## tetragonal AsLa<sub>4</sub>Te<sub>7</sub> (P-4m2)
HISS results
volume per atom: 30.9 Å³ per atom